ScZrP2 (C2/m) by HSE06 → D(E) averaged from about 0.4 eV below to about 0.4 eV above EF 0.309 states/eV per atom
monoclinic Ca₄LaYSe₆ (C2/m, #12) by N12 → D(E) averaged from about 0.4 eV below to about 0.4 eV above EF 0.376 states/eV per atom, mixing enthalpy with respect to P3̄m1 Ca₂LaSe₃ and P3̄m1 Ca₂YSe₃ 3.823 meV/atom
orthorhombic CuPtSn₈ (C222, #21) by r2SCAN → D(E) averaged from about 0.4 eV below to about 0.4 eV above EF 0.383 states/eV per atom, highest Γ-point phonon frequency of the simulation cell 151.3 cm⁻¹, mixing enthalpy with respect to Ccce PtSn₄ and Ccce CuSn₄ 7.687 meV/atom
monoclinic SnPt₂S₂TeSe₃ (Cm, #8) by rVV10 → D(E) averaged from about 0.4 eV below to about 0.4 eV above EF 0.234 states/eV per atom, VRH shear modulus G 25.89 GPa, Hill-averaged Young's modulus 65.15 GPa, highest Γ-point phonon frequency of the simulation cell 271.1 cm⁻¹, mixing enthalpy with respect to C2/m SnPt₂S₂Se₄ and C2/m SnPt₂S₂Te₄ -6.030 meV/atom, Poisson's ratio from the Hill-averaged bulk and shear moduli 0.258